DFT results

Within rev-vdW-DF2//r2SCAN+rVV10, the reaction SiH(NMe2)3 → SiH(NMe2)2* + NMe2* (dissociative adsorption) on bare silicon (100) surface with p(2×2) buckled dimers (1.18 nm² cell) (remark: not checked against measurements; other bonds change too) is found to have a relative energy of the product (non-interacting reactants taken as zero) of -2.75 eV. Within RPBE//r2SCAN+rVV10, the etch step *OH + *OH → *O + H2O(g) (H2O forming from OH and a neighbouring OH; once the site has reacted with 2 HCl) on unmodified (001) face of monoclinic-phase WO3 (1.08 nm² cell) (remark: not checked against measurements; other bonds change too; the initial surface may have a lower form) is found to have a ΔE_rxn (separated products, best site found) of -0.29 eV. the elementary step cyclo[CH2CH2CH2CH2CH2]* → cyclo[CH2CH2CH2CH2CH]* + H* on the Al/Cu-terminated θ-CuAl2(101) surface was studied in RPBE//rev-vdW-DF2 (remark: not checked against measurements), where its energy of reaction with all species adsorbed separately equals 0.50 eV. The ligand transfer O* + TaF5 → O-TaF4* + F*, which hands F to a top Si atom (originally bonded to 4 O) on amorphous SiO2 with 1.4 free OH per nm² (1.45 nm² cell) was studied in HSE06-D3(BJ)//r2SCAN+rVV10 (remark: not checked against measurements; one patch of a glass that a learned potential made; other bonds change too; the site is in a strained three-membered ring; the surface is metastable, as it has a lower form), where its energy change from the separated reactants to the product equals -2.19 eV. Within RPBE//rev-vdW-DF2, the surface reaction H2O2_ads → OOH_ads + H_ads on Ir(111) with 2.9 × 10¹⁴ cm⁻² of preadsorbed CH2CHCH2 (1.03 nm² cell) (remark: not checked against measurements; an adsorbed state may be short-lived) is found to have an energy of reaction with all species adsorbed separately of 0.20 eV. the reaction HCOOH* → HCO* + OH* on Ru(10-15) precovered with 1.2 dmbd per nm² (1.69 nm² cell, dmbd: 2,3-dimethylbutadiene) was studied in rev-vdW-DF2 (remark: not checked against measurements; an adsorbed state may be short-lived), where its energy of reaction with all species adsorbed separately equals -1.14 eV. Within r2SCAN+rVV10//rev-vdW-DF2, the reaction AlH(CH3)Cl* → AlHCl* + CH3* on Al/Cu-terminated η2-CuAl(001) (axes b < c < a) (remark: this method puts whole depositions too far uphill) is found to have an energy of reaction with all species adsorbed separately of 0.34 eV. Within RPBE//rev-vdW-DF2, the reaction SiCl3F* → SiCl3* + F* on Co/Si-terminated CoSi2(110) (remark: not checked against measurements) is found to have an energy of reaction with all species adsorbed separately of -0.25 eV. Within rev-vdW-DF2, the dissociation of N(CH3)2* into CH3NCH2* and H* on the Al-terminated Al3Ta(110) surface precovered with 17.2 Al atoms/nm² (1.4 nm² cell) (remark: not checked against measurements; the surface itself rearranges) is found to have an energy of reaction with all species adsorbed separately of 0.81 eV. the reaction Zr(CH3NCH2)(N(CH3)2)* → Zr(N(CH3)2)* + CH3NCH2* on Al-terminated D023-ZrAl3(110) was studied in RPBE//rev-vdW-DF2 (remark: this method puts whole depositions too far uphill), where its energy of reaction with all species adsorbed separately equals 0.66 eV. The etch step *Zn + *SH + HI(g) → *Zn-I + H2S(g) (HI turning SH into H2S) on zb-ZnS(110) with 1 ML H2S (one per top Zn), a third of the H2S dissociated to SH + H (1.22 nm² cell) was studied in rev-vdW-DF2//r2SCAN+rVV10 (remark: not checked against measurements), where its reaction energy at infinite separation of both reactants and products equals -0.62 eV, its lowest reaction energy found among the sites, separated reactants to separated products equals -0.63 eV and its ΔE_rxn (separated reactants → adsorbed products, before desorption) equals -0.17 eV. the reaction H2* + I* → HI* + H* on Si-terminated Mo5Si3(110) was studied in r2SCAN+rVV10//rev-vdW-DF2 (remark: not checked against measurements), where its energy of reaction with all species adsorbed separately equals 0.92 eV. The ligand transfer F* + SiCl3(CH3) → Cl* + SiFCl2(CH3), which hands Cl to a top Li atom (originally bonded to 5 F) on (100) surface of LiF (1.18 nm² cell) was studied in r2SCAN+rVV10 (remark: not checked against measurements; the product has a lower form), where its reaction energy at infinite separation of both reactants and products equals 1.46 eV and its E_des of the gaseous product equals 0.94 eV. Within optB88-vdW//rev-vdW-DF2, the elementary step H2O* → OH* + H* on Cl-covered Mo(110) with 8.9 preadsorbed Cl atoms per nm² (1.12 nm² cell) (remark: not checked against measurements; the layer rearranges into a higher form than its reference, and a lower one may exist) is found to have an energy of reaction with all species adsorbed separately of -0.69 eV. the reaction Si(CH3)2(N(C(CH3)(NCH(CH3)2))(CH(CH3)2))* → Si(CH3)(N(C(CH3)(NCH(CH3)2))(CH(CH3)2))* + CH3* on Co(0001) was studied in RPBE//rev-vdW-DF2 (remark: not checked against measurements), where its energy of reaction with all species adsorbed separately equals -0.20 eV. Within rev-vdW-DF2 on r2SCAN+rVV10 geometries, the reaction Si-O + CH3OH → Si-OCH3 + H-O of one molecule with one Si-O bond in amorphous SiOCN (hydrogen content 11 at.%, cell composition Si40O40N18C10H14) (at one 1.62 Å bond picked as typical, with the attacked Si bonded to 2 O and 2 N, and the leaving O to 2 Si at an angle of 130° to the bond) (remark: the same calculation in r2SCAN+rVV10 missed its lab check on reaction energies; the glass is a bond-switching model) is found to have a ΔE_rxn (vs. free molecule + empty glass, negative = favourable) of 1.23 eV. The reaction Si-O + NH3 → Si-NH2 + H-O of one molecule with one Si-O bond in a-CaMgSi2O6 (at one 1.7 Å bond picked for a low transition state, with the attacked Si bonded to 5 O, and the leaving O to 2 Si at an angle of 126° to the bond) was studied in r2SCAN+rVV10 (remark: this method missed its lab check on reaction energies; a learned potential made the glass; other bonds change too; the search is unsure in glasses with a metal), where its ΔE_rxn (vs. free molecule + empty glass, negative = favourable) equals -0.12 eV. the reaction AlH(CH3)2* → Al(CH3)2* + H* on Al-terminated Al3Ti(110) precovered with 3.6 N(CH3)2 per nm² (1.4 nm² cell) was studied in RPBE//rev-vdW-DF2 (remark: this method puts whole depositions too far uphill; the layer rearranges into a higher form than its reference, and a lower one may exist; an adsorbed state may be short-lived; it may split as it lands), where its energy of reaction with all species adsorbed separately equals -0.07 eV. Within optB88-vdW//rev-vdW-DF2, AlH(CH3)2* ⟶ AlH(CH3)* + CH3* on Al/Ir-terminated IrAl(110) with an Cl areal density of 7.8 atoms per nm² (1.02 nm² cell) (remark: this method puts whole depositions too far uphill; an adsorbed state may be short-lived; it may split as it lands; the layer rearranges into a higher form than its reference, and a lower one may exist) is found to have an energy of reaction with all species adsorbed separately of -0.25 eV. Within RPBE//rev-vdW-DF2, the reaction Al(CH3CH(CH2)CH3)3* → Al(CH3CH(CH2)CH3)2* + CH3CH(CH2)CH3* on Al-terminated RuAl(100) (remark: this method puts whole depositions too far uphill) is found to have an energy of reaction with all species adsorbed separately of -0.19 eV. The etch step (*N)SiF3 + ClF3(g) → *N(ClF2) + SiF4(g) (ClF3 breaking the last Si-N back bond; once the site has reacted with 2 HF) on amorphous Si3N4 terminated with 4.3 F atoms and 4.3 NH groups per nm² (at the Si that starts bonded to F at 1.57, F at 1.58, F at 1.58 and N at 1.67 Å, whose 1.67 Å bond breaks, 1.16 nm² cell) was studied in rev-vdW-DF2//r2SCAN+rVV10 (remark: not checked against measurements; its edge-sharing tetrahedra may be unusually reactive; one patch of a glass that a learned potential made; one site of one small amorphous model; the surface is metastable, as it has a lower form), where its energy of reaction for infinitely separated reactants and products equals -2.04 eV. the reaction Mo(C6H6)* → Mo* + C6H6* on Mo/Si-terminated tetragonal MoSi2(110) was studied in RPBE//rev-vdW-DF2 (remark: this method puts whole depositions too far uphill), where its energy of reaction with all species adsorbed separately equals 1.77 eV. Within optB88-vdW//rev-vdW-DF2, the dissociation of adsorbed Si3H8 into adsorbed SiH3SiH2SiH2 and H on the Cl-covered, Si-terminated Mo3Si(110) surface (8.9 Cl nm⁻²) (1.35 nm² cell) (remark: not checked against measurements; the surface itself rearranges; the layer rearranges into a higher form than its reference, and a lower one may exist; an adsorbed state may be short-lived) is found to have an energy of reaction with all species adsorbed separately of 0.53 eV. the SiHCl3* → SiHCl2* + Cl* step on a CoSi(100) slab with Co/Si termination and 3.2 Me-amd per nm² already adsorbed (1.56 nm² cell, Me-amd: N,N'-dimethylacetamidinate) was studied in rev-vdW-DF2 (remark: not checked against measurements; the layer rearranges into a lower form than its reference; the layer has a lower arrangement that the search missed), where its energy of reaction with all species adsorbed separately equals -0.53 eV.